First-principles data

The neutral hafnium vacancy in C14 Laves phase Cr2Hf (36-site supercell) was studied in r²SCAN, where its density of states within about 0.4 eV of the Fermi level equals 0.987 states/eV per atom.
Within rev-vdW-DF2, pyrite-type rhodium diselenide is found to have a density of states within about 0.4 eV of the Fermi level of 0.668 states/eV per atom.
A neutral O vacancy in CsOs2O6 (I41/amd) (36-atom cell) was studied in GGA-PBEsol (remark: doubtful: the average over energy may be far from the value at the Fermi level itself, and can even change the other way), where its density of states within about 0.4 eV of the Fermi level equals 0.541 states/eV per atom.
Within GGA-PBEsol, alpha-yttrium trialuminide is found to have a density of states within about 0.4 eV of the Fermi level of 0.342 states/eV per atom.
Neutral lithium at an interstitial site in CSi9 (I-4m2) (50-site supercell) was studied in GGA-PBE, where its density of states within about 0.4 eV of the Fermi level equals 0.096 states/eV per atom.
Within GGA-PBEsol, neutral antisite magnesium on the indium sublattice in In2Mg (C2/m) (27-site supercell) is found to have a density of states within about 0.4 eV of the Fermi level of 0.413 states/eV per atom.
Within GGA-PBEsol, Nb2Ta3 (C2/m) is found to have a density of states within about 0.4 eV of the Fermi level of 1.241 states/eV per atom.
Within GGA-PBE, the neutral hafnium vacancy in C15 W2Hf (Fd-3m) (24-site supercell) is found to have a density of states within about 0.4 eV of the Fermi level of 0.717 states/eV per atom.
Within MS2, TaW (Ama2) is found to have a density of states within about 0.4 eV of the Fermi level of 0.877 states/eV per atom.
RuAlLa (Imma) was studied in GGA-PBE, where its density of states within about 0.4 eV of the Fermi level equals 0.737 states/eV per atom.
Within LAK, the neutral carbon vacancy in Hf4C3N (Pm-3m) (32-site supercell) is found to have a density of states within about 0.4 eV of the Fermi level of 0.171 states/eV per atom.
Within GGA-PBE, bismuth on the indium site in InLa3N (P4/mmm) (25% Bi-doped, under -1.2% (001) epitaxial strain) is found to have a density of states within about 0.4 eV of the Fermi level of 0.544 states/eV per atom.
Within r2SCAN+SOC, a neutral Nb vacancy (site 1 of 2) in Ta2Nb3N5 (P-6m2) (40-atom cell) is found to have a density of states within about 0.4 eV of the Fermi level of 0.198 states/eV per atom.
Carbon on the nitrogen site in In2NP (R3m) (sublattice concentration 1/7) was studied in PBE+D3, where its density of states within about 0.4 eV of the Fermi level equals 0.139 states/eV per atom.
Zinc on the aluminum site (next to 6 Al and 6 Mg) in Al4Mg3 (C2/m) (5% Zn substitution) was studied in GGA-PBEsol (remark: doubtful: the cells may differ in a second way, such as a distortion that only some of them made, so their differences needn't come from the stated change), where its density of states within about 0.4 eV of the Fermi level equals 0.410 states/eV per atom.
Within rev-vdW-DF2, the neutral silicon vacancy (site 1 of 4) in MoW3Si8 (P2/m) (24-site supercell) is found to have a density of states within about 0.4 eV of the Fermi level of 0.362 states/eV per atom.